DFT results

Nb-Pd-Al compound NbPdAl (space group I4mm) by AM05 -> heat of formation -0.58 eV atom⁻¹